Q: What does r2SCAN+rVV10 give for the band of the Si-H stretch of SiH2 bonded to C and Ge (2 modes per cell) at the reacting site after the step SiH3CH3(g) → SiH2CH3* + H* (at the two atoms of one dimer (bare Ge and bare Ge)) on otherwise hydrogen-saturated 2×1 silicon (001) surface (2.4 nm² per periodic cell) (remark: the product may have lower forms)?
A: The mean bond distance of the stretching bonds is 1.488 Å and the Cartesian force constant of the bonded pair projected onto the bond axis is 16.3 eV/Å².

Q: What does r2SCAN+rVV10 give for the band of the antisymmetric N-C stretch of CH3 bonded to N (mixed with the rock of CH3 bonded to N; one mode per cell) at the reacting site after the step O-H* + SiMe3(NMe2) → O-SiMe2(NMe2)* + CH4 on amorphous SiO2 with 4.1 OH per nm² (1.5 nm² cell) (remark: one small patch, and a learned potential made the glass; the product may have lower forms)?
A: The mean bond distance of the stretching bonds is 1.473 Å.